Calculated properties

Q: What does r2SCAN give for Hf$_{4}$CoGa in P4/mcc, #124?
A: The Fermi-level density of states g(E$_{F}$) in the presence of SOC is 1.13 per eV per atom.

Q: What does r2SCAN give for ordered Hf$_{0.5}$Ti$_{0.5}$P in P$\bar{3}$m1, #164?
A: The Fermi-level density of states g(E$_{F}$) in the presence of SOC is 0.32 per eV per atom and the atomisation energy per atom including spin-orbit effects is 5.73 eV per atom.